Calculated properties

B1 In1 P1 Sb1 (P3m1, #156), (112̄0) face, thickness t = 5.8 Å / PBE0@PBE / valence band maximum below the vacuum level 5.53 eV
H3 I1 Sr2 (P3̄m1, #164), (112̄0) face, thickness t = 8.5 Å / DFT (r2SCAN) / valence band maximum below the vacuum level 4.05 eV
ordered In₀.₈Ga₀.₂As₀.₄Sb₀.₆ (R3m, #160), (112̄0) face, thickness t = 9.0 Å / revPBE+D3(BJ) / valence band maximum below the vacuum level 4.65 eV
alpha-GeTe (R3m), (11-20) surface, 22.9 Å film / DFT (PBEsol) / valence band maximum below the vacuum level 4.65 eV
ordered Sn₀.₅Ge₀.₂₅Si₀.₂₅ (R3m, #160), (112̄0) face, d_slab = 4.3 Å, hydrogen termination / DFT (PBEsol) / valence band maximum below the vacuum level 4.91 eV
CdCl₂ (cadmium dichloride) (R3̄m, #166), nanosheet, 1L nanosheet / DFT (PBE) / valence band maximum below the vacuum level 7.98 eV
theta-aluminum(III) oxide, (100) face, thickness t = 11.6 Å / DFT (PBE) / valence band maximum below the vacuum level 6.93 eV
ordered Mg₀.₇₅Zn₀.₂₅O (P4/mmm, #123), (110) face, thickness t = 4.2 Å / DFT (PBEsol) / valence band maximum below the vacuum level 4.89 eV
wurtzite AlSb (P63mc), (11-20) surface, 10.9 Å film / DFT (r2SCAN) / valence band maximum below the vacuum level 5.23 eV; vs measured: AlSb (F-43m): ionisation energy 5.2 eV
Ag3AuS2 (R32), (0001) surface, 5.5 Å film / DFT-LDA / valence band maximum below the vacuum level 5.49 eV
SrH₂ (strontium dihydride) (Fm3̄m, #225), (110) face, thickness t = 10.4 Å / DFT-LDA / valence band maximum below the vacuum level 3.37 eV
Al1 Ga2 P2 Sb1, (112̄0) surface slab, thickness t ≈ 8 Å (ordered-cell indices) / HSE06@PBE / valence band maximum below the vacuum level 5.35 eV
InS (indium(II) sulfide) (P6̄m2, #187), nanosheet, 4 ML / PBE+D3(BJ) / valence band maximum below the vacuum level 5.88 eV
ordered Ge₀.₄Si₀.₆ (C2/m, #12), (110) face, d_slab = 7.7 Å, hydrogen termination / RPBE / valence band maximum below the vacuum level 4.76 eV
diamond cubic Si (Fd-3m), (001) surface, 4.1 Å film, hydrogen-capped / r2SCAN+rVV10 / valence band maximum below the vacuum level 5.86 eV
TiS₂ (titanium disulphide) (P6₃/mmc, #194), nanosheet, 3 ML / rVV10 / valence band maximum below the vacuum level 6.37 eV